Simulation summary

compound & space group & system & theory & result \\
\hline
SnPb$_5$Y$_2$ & P4/mmm & - & r2SCAN & frequency of the highest optical mode at q = 0 neglecting LO–TO splitting 126 1/cm; min. optical phonon freq. -13 1/cm \\
Sc$_2$CaLiC$_4$ & Immm & - & r2SCAN & frequency of the highest optical mode at q = 0 neglecting LO–TO splitting 1328 1/cm; min. optical phonon freq. 153 1/cm; root-mean-square vibrational frequency 494 1/cm \\
rhombohedral PbCsF$_3$ & - & - & r2SCAN & frequency of the highest optical mode at q = 0 neglecting LO–TO splitting 410 1/cm; position of the strongest Raman peak between 120 and 400 cm⁻¹ 158 1/cm; scattering efficiency S of the strongest band at Raman shifts from 120 to 400 cm⁻¹ 67.2 10⁻⁹ per cm and steradian; combined scattering efficiency of all Raman peaks from 120 to 400 cm⁻¹ (longitudinal optical phonons omitted) 123.1 10⁻⁹ per cm and steradian; area of the most intense Raman band in the 120–400 cm⁻¹ range as a percentage of the full-spectrum area 20 % \\
KOCN & R-3m & - & r2SCAN & frequency of the highest optical mode at q = 0 neglecting LO–TO splitting 2302 1/cm; position of the strongest Raman peak between 120 and 400 cm⁻¹ 129 1/cm; scattering efficiency S of the strongest band at Raman shifts from 120 to 400 cm⁻¹ 203.5 10⁻⁹ per cm and steradian; combined scattering efficiency of all Raman peaks from 120 to 400 cm⁻¹ (longitudinal optical phonons omitted) 203.7 10⁻⁹ per cm and steradian; area of the most intense Raman band in the 120–400 cm⁻¹ range as a percentage of the full-spectrum area 73 % \\
RbInH4 & I41/a & window: 1500 3000 & PBEsol & frequency of the highest optical mode at q = 0 neglecting LO–TO splitting 1665 1/cm \\
Be$_5$B & P6$_3$/mmc & - & r2SCAN & frequency of the highest optical mode at q = 0 neglecting LO–TO splitting 981 1/cm; min. optical phonon freq. 180 1/cm; root-mean-square vibrational frequency 518 1/cm \\
AgLaH$_3$ & Pm-3m & - & r2SCAN & frequency of the highest optical mode at q = 0 neglecting LO–TO splitting 1109 1/cm; min. optical phonon freq. -69 1/cm \\
Hg2Sn3F14 & I4/m & - & r2SCAN & frequency of the highest optical mode at q = 0 neglecting LO–TO splitting 616 1/cm; position of the strongest Raman peak between 120 and 400 cm⁻¹ 188 1/cm; scattering efficiency S of the strongest band at Raman shifts from 120 to 400 cm⁻¹ 116.4 10⁻⁹ per cm and steradian; combined scattering efficiency of all Raman peaks from 120 to 400 cm⁻¹ (longitudinal optical phonons omitted) 263.9 10⁻⁹ per cm and steradian; area of the most intense Raman band in the 120–400 cm⁻¹ range as a percentage of the full-spectrum area 13 % \\
Li2MgHfS4 & I-4 & - & r2SCAN & frequency of the highest optical mode at q = 0 neglecting LO–TO splitting 377 1/cm; position of the strongest Raman peak between 120 and 400 cm⁻¹ 377 1/cm; scattering efficiency S of the strongest band at Raman shifts from 120 to 400 cm⁻¹ 135.8 10⁻⁹ per cm and steradian; combined scattering efficiency of all Raman peaks from 120 to 400 cm⁻¹ (longitudinal optical phonons omitted) 468.5 10⁻⁹ per cm and steradian; area of the most intense Raman band in the 120–400 cm⁻¹ range as a percentage of the full-spectrum area 29 % \\
C15 Bi$_2$K & - & - & r2SCAN+rVV10 & frequency of the highest optical mode at q = 0 neglecting LO–TO splitting 101 1/cm; min. optical phonon freq. 26 1/cm; K vibrational wavenumber (in phase with its own images) 94 1/cm \\
scheelite-type ReNaO$_4$ & - & - & r2SCAN & frequency of the highest optical mode at q = 0 neglecting LO–TO splitting 991 1/cm; position of the strongest Raman peak between 120 and 400 cm⁻¹ 339 1/cm; scattering efficiency S of the strongest band at Raman shifts from 120 to 400 cm⁻¹ 98.8 10⁻⁹ per cm and steradian; combined scattering efficiency of all Raman peaks from 120 to 400 cm⁻¹ (longitudinal optical phonons omitted) 270.0 10⁻⁹ per cm and steradian; area of the most intense Raman band in the 120–400 cm⁻¹ range as a percentage of the full-spectrum area 13 % \\
PdKRbO$_2$ & Imm2 & - & r2SCAN & frequency of the highest optical mode at q = 0 neglecting LO–TO splitting 512 1/cm; frequency ω of the phonon with the highest infrared intensity 446 1/cm; strength of the most intense infrared absorption line normalised to the summed strength of all lines 66 %; integrated molar absorption coefficient of the strongest IR line 1301 km/mol per formula unit; volume-normalized sum of all IR mode intensities 23.19 km/mol per Å³ \\
Th$_2$C$_7$ & P-3m1 & - & r2SCAN & frequency of the highest optical mode at q = 0 neglecting LO–TO splitting 1620 1/cm; min. optical phonon freq. 71 1/cm; root-mean-square vibrational frequency 836 1/cm \\
HgSrO$_2$ & R-3m & - & r2SCAN & frequency of the highest optical mode at q = 0 neglecting LO–TO splitting 656 1/cm; position of the strongest Raman peak between 120 and 400 cm⁻¹ 232 1/cm; scattering efficiency S of the strongest band at Raman shifts from 120 to 400 cm⁻¹ 255.9 10⁻⁹ per cm and steradian; combined scattering efficiency of all Raman peaks from 120 to 400 cm⁻¹ (longitudinal optical phonons omitted) 255.9 10⁻⁹ per cm and steradian; integrated intensity of the strongest Raman peak between 120 and 400 cm⁻¹ relative to the total above 50 cm⁻¹ (LO modes excluded) 34 % \\
Li6Ba2Au & P4mm & - & r2SCAN+rVV10 & frequency of the highest optical mode at q = 0 neglecting LO–TO splitting 354 1/cm; min. optical phonon freq. 26 1/cm; Ba vibrational wavenumber (in phase with its own images) 53 1/cm \\
LiCoP2Se6 & R3 & - & r2SCAN+rVV10 & frequency of the highest optical mode at q = 0 neglecting LO–TO splitting 521 1/cm; frequency ω of the phonon with the highest infrared intensity 292 1/cm; strength of the most intense infrared absorption line normalised to the summed strength of all lines 38 %; integrated molar absorption coefficient of the strongest IR line 627 km/mol per formula unit; volume-normalized sum of all IR mode intensities 7.58 km/mol per Å³ \\